Simulation summary

According to ωB97M-V/C-PCM//B3LYP-D4 with no outer waters, the complexation equilibrium [Fe(H₂O)₆]²⁺ + C₂H₄NO₂⁻ ⇌ [Fe(C₂H₄NO₂)(H₂O)₄]⁺ + 2 H₂O in water (ligand, in any protonation state: glycinate) (remark: the same calculation in ωB97M-V/SMD missed its lab check) has a log10 of the binding constant at 25 °C of 16.4.
According to transition-state theory on rev-vdW-DF2//r2SCAN+rVV10, the reaction [C2H3O2]* + Hf(NMe2)4 → NMe2* + [C2H3O2]Hf(NMe2)3* (Hf(NMe2)4 = tetrakis(dimethylamido)hafnium) at a full inhibitor layer of acetic acid (bound by AcOH + OH* → C2H3O2* + H2O; 4.5 per nm²), less one molecule per cell, on hydroxylated monoclinic ZrO₂ (1̄11) surface with a bridging OH density of 4.5 nm⁻² (lateral cell area 1.33 nm², under 10 Pa of gas) (remark: not checked against measurements; an unconfirmed saddle; in the adsorbed product the ligand only bridges to the surface; the product can fall back, so it assumes a further step that takes 1 s; with estimated vibrations) has a log10 of the net rate per site in s⁻¹, ignoring competing reactions (150 °C) of -19.7, a log10 of the net rate per site in s⁻¹, ignoring competing reactions (250 °C) of -20.0 and a log10 of the net rate per site in s⁻¹, ignoring competing reactions (350 °C) of -20.2.